Computed values

tetragonal ZnCdGeSe4 (I-4, no. 82) was studied in PET-MAD-S 1.6 (machine-learned potential), where its volume equals 26.6 Å³/atom.

orthorhombic Ta2Ni2Sn (Cmmm, no. 65) was studied in PET-OMat-S (machine-learned potential), where its formation energy equals -0.16 eV/atom.

orthorhombic In3AlNSb3 (Amm2, no. 38) was studied in DFT-HSE06, where its volume equals 27.9 Å³/atom.

Within DFT-PBEsol, CaCd2ZnTe4 (I-4) is found to have a volume of 34.5 Å³/atom.